At the PBEsol level, Al12 Fe1 Ru3 [Amm2, no. 38] shows an alloy formation enthalpy from the P42/mnm parent compounds FeAl₃ and RuAl₃ of 3.956 meV/atom.